With transition-state theory on rev-vdW-DF2//r2SCAN+rVV10, we obtain for the reaction [C4H9O3P]H* + MoO2Cl2 → [C4H9O3P]MoOCl2(OH)* at a full inhibitor layer of butylphosphonic acid (bound by BuPO3H2 → PC4H10O3* + H*; 2.8 per nm²) on model of the native oxide film on cobalt, wurtzite CoO(0001) with bridging OH at a surface density of 5.7 nm⁻² (1.40 nm² supercell, gas pressure 10 Pa) (remark: not checked against measurements; this method nearly closes the oxide's gap; with estimated vibrations) a log10 of the rate constant from the adsorbed state in s⁻¹ at 400 °C of 12.4.
Calculations on MoCl5 adsorbed on a full inhibitor layer of aniline (bound by aniline + OH* → C6H6N* + H2O; 4.6 per nm²) on hydroxylated monoclinic HfO2(-111), with 2.3 terminal OH and 2.3 bridging OH per nm² (1.31 nm² cell) with HSE06-D3(BJ)//r2SCAN+rVV10 (remark: not checked against measurements) yield an energy of molecular adsorption, with negative values meaning bound of -0.66 eV.
With transition-state theory on r2SCAN+rVV10, we obtain for the reaction MoCl5 → MoCl4* + Cl* at a full inhibitor layer of butanethiol (bound by BuSH → C4H9S* + ½ H2; 5.3 per nm²) on W(110)-(2×1)-O (0.5 ML, threefold hollow sites) (1.70 nm² supercell, gas pressure 10 Pa) (remark: not checked against measurements; a higher saddle may lie on the way; an inhibitor lifts off the surface, over an unknown barrier; an unconfirmed saddle; each molecule is taken to wait as the bound ion; includes a rearrangement of the surface; the adsorbed precursor is ionized, so this holds only at about one per cell; the inhibitors move aside, over an unknown barrier; with estimated vibrations) a log₁₀ of the Arrhenius prefactor for the surface reaction starting from the adsorbed state, in s⁻¹, at 400 °C of 12.4 and a log10 of the rate constant from the adsorbed state in s⁻¹ at 400 °C of -3.7.
Calculations on the reaction O-H* + MoO2(acac)2 → O-MoO2(acac)* + Hacac (MoO2(acac)2 = bis(acetylacetonato)dioxomolybdenum) at a full inhibitor layer of bis(dimethylamino)dimethylsilane (bound by SiMe2(NMe2)2 + H* → SiC4H12N* + C2H7N; 1.8 per nm²) on a-Al₂O₃ with a surface OH coverage of 7.2 per nm² (1.11 nm² supercell, gas pressure 10 Pa) with transition-state theory on rev-vdW-DF2//r2SCAN+rVV10 (remark: not checked against measurements; a higher saddle may lie on the way; an unconfirmed saddle; one patch of a glass that a learned potential made; the slab has a lower form; with estimated vibrations) yield a log10(k_rev/s⁻¹) at 250 °C of -2.0 and a decadic logarithm of the reaction probability per incident molecule at 250 °C of -12.1.
Calculations on the reaction AlEt3 → C6H14Al* + H* (by C-H scission; AlEt3 = triethylaluminium) at a full inhibitor layer of aniline (bound by aniline → C6H6N* + ½ H2; 5.4 per nm²), less one molecule per cell, on Cu (111), bare (supercell area of 1.48 nm²) with r2SCAN+rVV10 (remark: not checked against measurements) yield a ΔE‡ relative to the separated reactants of 0.43 eV, an E_TS − E_IS, with the adsorbed state as initial state (IS) of 1.15 eV, a ΔE‡ shift of the TS level by the inhibitor (inhibited − uninhibited, best site on each) of 0.90 eV and a reaction energy with the products still adsorbed, referenced to the separated reactants of 0.12 eV.
Calculations on the reaction O-H* + LaCp3 → O-La(C5H5)2* + CpH (LaCp3 = tris(cyclopentadienyl)lanthanum) at a full inhibitor layer of (dimethylamino)trimethylsilane (bound by SiMe3(NMe2) + H* → SiC3H9* + C2H7N; 2.8 per nm²) on a-SiO₂ with a surface OH coverage of 4.1 per nm² (1.45 nm² supercell, gas pressure 10 Pa) with transition-state theory on optB88-vdW//r2SCAN+rVV10 (remark: not checked against measurements; a spectator ligand has slipped on or left its metal; one patch of a glass that a learned potential made; the slab has a lower form; with estimated vibrations) yield a log10 of the rate constant from the adsorbed state in s⁻¹ at 250 °C of -14.5.
Calculations on the reaction MoCl5 → MoCl4* + Cl* at a full inhibitor layer of butanethiol (bound by BuSH → C4H9S* + H*; 4.4 per nm²) on bare NiSi(010), in the setting Pnma, whose b is the shortest axis (1.13 nm² cell) with optB88-vdW//r2SCAN+rVV10 (remark: not checked against measurements; the adsorbed precursor is ionized, so this holds only at about one per cell; the slab has a lower form) yield an E_TS − E_IS, with the adsorbed state as initial state (IS) of 1.67 eV.
Calculations on the reaction [C4H9S]* + Ta(NtBu)(NMe2)3 → NMe2* + [C4H9S]Ta(NtBu)(NMe2)2 (Ta(NtBu)(NMe2)3 = (tert-butylimido)tris(dimethylamido)tantalum) at a full inhibitor layer of butanethiol (bound by BuSH → C4H9S* + ½ H2; 5.9 per nm²) on Mo (110), bare (1.54 nm² supercell, gas pressure 10 Pa) with transition-state theory on rev-vdW-DF2//r2SCAN+rVV10 (remark: not checked against measurements; a surface atom is drawn up, over an unknown barrier; an inhibitor lifts off the surface, over an unknown barrier; from a constrained structure, not a true saddle; with estimated vibrations) yield a log10 of the rate constant from the adsorbed state in s⁻¹ at 250 °C of -74.7.
Calculations on the reaction O-[C3H9Si]* + MoCl5 → O-MoCl4* + [C3H9Si]Cl at a full inhibitor layer of (dimethylamino)trimethylsilane (bound by SiMe3(NMe2) + H* → SiC3H9* + C2H7N; 2.3 per nm²) on hydroxylated rutile SnO2(110), with 4.7 terminal OH and 4.7 bridging OH per nm² (1.29 nm² cell) with rev-vdW-DF2//r2SCAN+rVV10 (remark: not checked against measurements; from a constrained structure, not a true saddle; sensitive to the slab's thickness) yield a ΔE‡ relative to the separated reactants of 3.00 eV and an E_TS − E_IS, with the adsorbed state as initial state (IS) of 3.33 eV.
With rev-vdW-DF2//r2SCAN+rVV10, we obtain for tetrakis(dimethylamido)hafnium adsorbed on a full inhibitor layer of butyltrihydroxysilane (bound by Si(nBu)(OH)3 → SiC4H11O3* + ½ H2; 5.1 per nm²) on Ru (0001), bare (supercell area of 1.57 nm²) (remark: not checked against measurements) an energy of molecular adsorption, with negative values meaning bound of -0.58 eV.
With r2SCAN+rVV10, we obtain for tricarbonyl(trimethylenemethane)ruthenium adsorbed on a full inhibitor layer of pinacolborane (bound by HBpin + H* → BC6H12O2* + H2; 1.7 per nm²), less one molecule per cell, on amorphous Si3N4 with 4.3 NH2 and 4.3 NH per nm² (1.16 nm² cell) (remark: not checked against measurements; one patch of a glass that a learned potential made; the slab has a lower form) an energy of molecular adsorption, with negative values meaning bound of -0.79 eV.
With r2SCAN+rVV10, we obtain for the reaction Co(C5H5)* + H2 → CoH* + CpH on TiN(111), with a full layer of O in the places of the next N, and H on one O in three, carrying the product of O-H* + CoCp2 → O-Co(C5H5)* + CpH (supercell area of 0.93 nm²) (remark: not checked against measurements; the precursor's own reaction is doubtful; the reference surface isn't in its lowest form) an E_TS − E_IS, with the adsorbed state as initial state (IS) of 0.69 eV, a ΔE‡ relative to the separated reactants of 0.60 eV, a maximum activation energy from any minimum along the reaction path of 0.82 eV, a reaction energy with the products still adsorbed, referenced to the separated reactants of 0.36 eV, a reaction energy to the fully separated products, referenced to the separated reactants of 1.64 eV and a net reaction energy with reactants and products at infinite separation and the surface annealed of 1.39 eV.
Calculations on the reaction Ru(EtCp)* + H2 → RuH(EtCp)* + H* (with that H on an atom that held the fragment) on amorphous TiO2 with 4.1 OH per nm², carrying the product of O-H* + Ru(EtCp)(NC4H4) → O-Ru(EtCp)* + pyrrole (1.46 nm² cell, gas at 10 Pa) with transition-state theory on HSE06-D3(BJ)//r2SCAN+rVV10 (remark: not checked against measurements; one patch of a glass that a learned potential made; with estimated vibrations) yield a log10 of the rate constant from the adsorbed state in s⁻¹ at 250 °C of 0.4.
With rev-vdW-DF2//r2SCAN+rVV10, we obtain for the reaction [C2H6N]* + HfCl4 → Cl* + [C2H6N]HfCl3 at a full inhibitor layer of bis(dimethylamino)dimethylsilane (bound by SiMe2(NMe2)2 → SiC4H12N* + C2H6N*; 1.3 per nm²) on bare TaN(100) (cubic, distorted) (supercell area of 1.54 nm²) (remark: not checked against measurements; its electronic state is in doubt; the ideal slab's distortion is peculiar to this cell) a reaction energy to the fully separated products, referenced to the separated reactants of -0.33 eV.
Calculations on the reaction C4H9S* → C4H9* + S* at a full inhibitor layer of butanethiol (bound by BuSH → C4H9S* + H*; 5.1 per nm²) on clean (001) surface of C54-TiSi₂ (supercell area of 1.57 nm²) with transition-state theory on rev-vdW-DF2//r2SCAN+rVV10 (remark: r2SCAN+rVV10 missed its lab check on layers' densities and losses; the slab has a lower form; with estimated vibrations) yield a forward Arrhenius activation energy at 250 °C of 0.96 eV, a log10 of the forward rate constant in s⁻¹ at 250 °C of 4.4 and a log10 of the one-way (forward) rate per site in s⁻¹ at 250 °C, with no reverse reaction of 4.4.
With optB88-vdW//r2SCAN+rVV10, we obtain for the reaction O-[C3H9Si]* + HfCl4 → O-HfCl3* + [C3H9Si]Cl at a full inhibitor layer of (dimethylamino)trimethylsilane (bound by SiMe3(NMe2) + H* → SiC3H9* + C2H7N; 2.8 per nm²), less one molecule per cell, on (0001)-oriented wurtzite ZnO with a hydroxyl-terminated surface carrying 5.6 bridged OH groups/nm² (supercell area of 1.44 nm²) (remark: not checked against measurements; an unconfirmed saddle; the polar slab has an unscreened field) a ΔE‡ relative to the separated reactants of -1.04 eV and an E_TS − E_IS, with the adsorbed state as initial state (IS) of 2.40 eV.